{"compound": "IrIn3", "space_group": "P42/mnm, #136", "system": "r2SCAN lattice parameters and atomic positions", "method": "r2SCAN + Boltzmann transport with a constant mean free path", "remark": "this method missed its lab check; the mean Hall coefficient's sign depends on the scattering that is assumed; the bands' parts of the mean Hall coefficient nearly cancel, so unequal scattering could change even its sign", "ordinary weak-field Hall coefficient at 295 K (negative if electron-like) (field along a) [×10⁻¹⁰ m³/C]": 13.3, "ordinary weak-field Hall coefficient at 295 K (negative if electron-like) (field along c) [×10⁻¹⁰ m³/C]": -20.4, "ordinary weak-field Hall coefficient at 295 K (negative if electron-like) (averaged over directions) [×10⁻¹⁰ m³/C]": 2.04}
{"compound": "cubic Laves phase LaRh2", "system": "r2SCAN lattice parameters and atomic positions", "method": "PBEsol + Boltzmann transport with a constant mean free path", "remark": "the same calculation in r2SCAN missed its lab check", "ordinary weak-field Hall coefficient at 295 K (negative if electron-like) [×10⁻¹⁰ m³/C]": 2.29}
{"compound": "Li3Tl", "space_group": "Fm-3m, #225", "system": "r2SCAN lattice parameters and atomic positions", "method": "HSE06 + Boltzmann transport with a constant relaxation time", "remark": "the same calculation in r2SCAN missed its lab check on Hall coefficients for a constant mean free path", "ordinary weak-field Hall coefficient at 295 K (negative if electron-like) [×10⁻¹⁰ m³/C]": 1.13}
{"compound": "L10 TiGa", "method": "r2SCAN + Boltzmann transport with electron-phonon scattering", "remark": "this method missed its lab check on Hall coefficients for a constant mean free path", "ordinary weak-field Hall coefficient at 295 K (negative if electron-like) (field along a) [×10⁻¹⁰ m³/C]": -1.03, "ordinary weak-field Hall coefficient at 295 K (negative if electron-like) (field along c) [×10⁻¹⁰ m³/C]": -0.325, "ordinary weak-field Hall coefficient at 295 K (negative if electron-like) (averaged over directions) [×10⁻¹⁰ m³/C]": -0.796, "phonon-limited Hall mobility at 295 K (from the means over directions) [cm²/(V s)]": 5.5}
{"compound": "AlB2-type CaGa2", "space_group": "P6/mmm", "system": "r2SCAN structure", "method": "LAK + Boltzmann transport with a constant mean free path", "remark": "the same calculation in r2SCAN missed its lab check; the lattice has imaginary phonons at 295 K in one or more functionals; a component's sign depends on the scattering that is assumed", "ordinary weak-field Hall coefficient at 295 K (negative if electron-like) (field along a) [×10⁻¹⁰ m³/C]": 0.062, "ordinary weak-field Hall coefficient at 295 K (negative if electron-like) (field along c) [×10⁻¹⁰ m³/C]": 8.35, "ordinary weak-field Hall coefficient at 295 K (negative if electron-like) (averaged over directions) [×10⁻¹⁰ m³/C]": 2.83}
{"compound": "CaSn3", "space_group": "Pm-3m, #221", "system": "r2SCAN lattice parameters and atomic positions", "method": "PBEsol + Boltzmann transport with a constant relaxation time", "remark": "the same calculation in r2SCAN missed its lab check on Hall coefficients for a constant mean free path; the lattice has imaginary phonons at 295 K in one or more functionals", "ordinary weak-field Hall coefficient at 295 K (negative if electron-like) [×10⁻¹⁰ m³/C]": 3.33}
{"compound": "Sc5Si3", "space_group": "P63/mcm, #193", "system": "r2SCAN lattice parameters and atomic positions", "method": "LAK + Boltzmann transport with a constant mean free path", "remark": "the same calculation in r2SCAN missed its lab check", "ordinary weak-field Hall coefficient at 295 K (negative if electron-like) (field along a) [×10⁻¹⁰ m³/C]": -3.64, "ordinary weak-field Hall coefficient at 295 K (negative if electron-like) (field along c) [×10⁻¹⁰ m³/C]": -18.8, "ordinary weak-field Hall coefficient at 295 K (negative if electron-like) (averaged over directions) [×10⁻¹⁰ m³/C]": -8.68}
{"compound": "SrPdIn", "space_group": "Pnma", "system": "r2SCAN structure, axes b < a < c", "method": "r2SCAN+SOC + Boltzmann transport with a constant relaxation time", "remark": "the same calculation in r2SCAN missed its lab check on Hall coefficients for a constant mean free path; so anisotropic that a polycrystal's value can lie far from the mean", "ordinary weak-field Hall coefficient at 295 K (negative if electron-like) (field along a) [×10⁻¹⁰ m³/C]": 2.93, "ordinary weak-field Hall coefficient at 295 K (negative if electron-like) (field along b) [×10⁻¹⁰ m³/C]": -1.20, "ordinary weak-field Hall coefficient at 295 K (negative if electron-like) (field along c) [×10⁻¹⁰ m³/C]": 2.22, "ordinary weak-field Hall coefficient at 295 K (negative if electron-like) (averaged over directions) [×10⁻¹⁰ m³/C]": 1.32}